Computed values

We ran the study of doping limits (r2SCAN, against HSE06's band edges) on orthorhombic La3 N1 P2 in Pnma and found that its p-type doping limit above the valence-band top is 0.31 eV and its n-type doping limit below the conduction-band bottom is -1.20 eV.
We ran the study of doping limits (r2SCAN, against HSE06's band edges) on B4AsP3 in Pmn21 and found that its p-type doping limit above the valence-band top is -1.21 eV and its n-type doping limit below the conduction-band bottom is -0.32 eV.
When Cd4O(PO4)2 in P21/c is calculated with the study of doping limits (r2SCAN, against HSE06's band edges), the p-type doping limit above the valence-band top is 1.03 eV and the n-type doping limit below the conduction-band bottom is -0.20 eV.
When trigonal Ga4 S3 Se1 in P-3m1 is calculated with the study of doping limits (r2SCAN+rVV10, against HSE06's band edges), the p-type doping limit above the valence-band top is -0.62 eV.
When MgZn3Pt2O8 in Cmm2 is calculated with the study of doping limits (r2SCAN, against HSE06's band edges), the p-type doping limit above the valence-band top is 0.78 eV, the n-type doping limit below the conduction-band bottom is 1.08 eV and the lower doping limit is 0.78 eV.
When orthorhombic Ge9 Si4 Sn2 in C2221 is calculated with the study of doping limits (r2SCAN+rVV10, against HSE06's band edges), the p-type doping limit above the valence-band top is -0.52 eV.
When orthorhombic Al2 C35 O1 Si34 in Amm2 is calculated with the study of doping limits (r2SCAN, against HSE06's band edges), the p-type doping limit above the valence-band top is 0.79 eV, the n-type doping limit below the conduction-band bottom is 0.21 eV and the lower doping limit is 0.21 eV.
When rhombohedral As1 In3 S3 in R-3m is calculated with the study of doping limits (r2SCAN+rVV10, against HSE06's band edges), the p-type doping limit above the valence-band top is 1.12 eV and the n-type doping limit below the conduction-band bottom is -1.05 eV.
When monoclinic As1 P1 Ru1 in P21/c is calculated with the study of doping limits (r2SCAN, against HSE06's band edges), the p-type doping limit above the valence-band top is -0.37 eV and the n-type doping limit below the conduction-band bottom is -1.07 eV.
When monoclinic As1 Sb1 Se3 in P21/c is calculated with the study of doping limits (r2SCAN+rVV10, against HSE06's band edges), the p-type doping limit above the valence-band top is 0.07 eV and the n-type doping limit below the conduction-band bottom is 0.33 eV.
When orthorhombic Au2 Ba1 O4 in Cmmm is calculated with the study of doping limits (r2SCAN, against HSE06's band edges), the p-type doping limit above the valence-band top is 0.82 eV and the n-type doping limit below the conduction-band bottom is -0.09 eV.
We ran the study of doping limits (r2SCAN, against HSE06's band edges) on tetragonal Al1 As4 Li1 Si2 in P-42c and found that its p-type doping limit above the valence-band top is 0.57 eV, its n-type doping limit below the conduction-band bottom is 0.14 eV and its lower doping limit is 0.14 eV.
We ran the study of doping limits (r2SCAN+rVV10, against HSE06's band edges) on tetragonal In2 Te5 in I4/m and found that its p-type doping limit above the valence-band top is 0.30 eV and its n-type doping limit below the conduction-band bottom is 0.28 eV.
We ran the study of doping limits (r2SCAN, against HSE06's band edges) on K2Sn2O3 in P42/nnm and found that its p-type doping limit above the valence-band top is -0.74 eV and its n-type doping limit below the conduction-band bottom is 0.00 eV.
When cubic Ru1 Te2 in Pa-3 is calculated with the study of doping limits (r2SCAN+rVV10, against HSE06's band edges), the p-type doping limit above the valence-band top is -0.22 eV and the n-type doping limit below the conduction-band bottom is -1.56 eV.
We ran the study of doping limits (r2SCAN, against HSE06's band edges) on InGa15N16 in I-43m and found that its p-type doping limit above the valence-band top is -0.32 eV and its n-type doping limit below the conduction-band bottom is -1.16 eV.
When monoclinic Cs1 Cu1 Hf1 S3 in P21/m is calculated with the study of doping limits (r2SCAN, against HSE06's band edges), the p-type doping limit above the valence-band top is -0.69 eV and the n-type doping limit below the conduction-band bottom is 0.21 eV.
When LiMg2InTe4 in I-4 is calculated with the study of doping limits (r2SCAN, against HSE06's band edges), the p-type doping limit above the valence-band top is 0.88 eV, the n-type doping limit below the conduction-band bottom is 0.49 eV and the lower doping limit is 0.49 eV.
When orthorhombic Ba2 O4 Ti1 in Fmm2 is calculated with the study of doping limits (r2SCAN, against HSE06's band edges), the p-type doping limit above the valence-band top is 0.84 eV and the n-type doping limit below the conduction-band bottom is -1.09 eV.
When PbSn2GeTe4 in R3m is calculated with the study of doping limits (r2SCAN+rVV10, against HSE06's band edges), the p-type doping limit above the valence-band top is -0.28 eV and the n-type doping limit below the conduction-band bottom is 0.62 eV.
We ran the study of doping limits (r2SCAN+rVV10, against HSE06's band edges) on SiS2 in P42/nmc and found that its p-type doping limit above the valence-band top is -1.10 eV, its n-type doping limit below the conduction-band bottom is -0.75 eV and its higher doping limit is -0.75 eV.
When tetragonal N2 O1 Te2 Th3 in P-4m2 is calculated with the study of doping limits (r2SCAN+rVV10, against HSE06's band edges), the p-type doping limit above the valence-band top is 0.25 eV and the n-type doping limit below the conduction-band bottom is -0.37 eV.
When hexagonal Cu3 O12 Ta1 Ti4 in P63/mcm is calculated with the study of doping limits (r2SCAN, against HSE06's band edges), the p-type doping limit above the valence-band top is 0.78 eV.
We ran the study of doping limits (r2SCAN, against HSE06's band edges) on ZnAl2SiP4 in I-42m and found that its p-type doping limit above the valence-band top is 0.55 eV, its n-type doping limit below the conduction-band bottom is 0.19 eV and its lower doping limit is 0.19 eV.
We ran the study of doping limits (r2SCAN, against HSE06's band edges) on rhombohedral Ce1 O4 Th1 in R-3m and found that its p-type doping limit above the valence-band top is 1.57 eV and its n-type doping limit below the conduction-band bottom is -0.84 eV.
We ran the study of doping limits (r2SCAN+rVV10, against HSE06's band edges) on tetragonal Bi1 Cu1 O2 S1 Sn1 in P4/nmm and found that its p-type doping limit above the valence-band top is 0.30 eV and its n-type doping limit below the conduction-band bottom is 0.53 eV.
When rhombohedral Ga1 Mo1 S1 Te2 in R3m is calculated with the study of doping limits (r2SCAN+rVV10, against HSE06's band edges), the p-type doping limit above the valence-band top is -0.67 eV.
We ran the study of doping limits (r2SCAN, against HSE06's band edges) on LuMg2AuO4 in P-3m1 and found that its p-type doping limit above the valence-band top is -0.30 eV and its n-type doping limit below the conduction-band bottom is 2.07 eV.
When rhombohedral Pb1 Sc2 Te4 in R-3m is calculated with the study of doping limits (r2SCAN+rVV10, against HSE06's band edges), the p-type doping limit above the valence-band top is -0.22 eV and the n-type doping limit below the conduction-band bottom is 0.94 eV.
We ran the study of doping limits (r2SCAN, against HSE06's band edges) on Ag2CuAsS4 in Pmn21 and found that its p-type doping limit above the valence-band top is -0.26 eV and its n-type doping limit below the conduction-band bottom is 0.48 eV.
When MgGeO3 in C2/m is calculated with the study of doping limits (r2SCAN, against HSE06's band edges), the p-type doping limit above the valence-band top is 1.79 eV and the n-type doping limit below the conduction-band bottom is -0.41 eV.
When rhombohedral Cu1 O3 Sc1 Zn1 in R3m is calculated with the study of doping limits (r2SCAN, against HSE06's band edges), the p-type doping limit above the valence-band top is -0.04 eV and the n-type doping limit below the conduction-band bottom is 1.37 eV.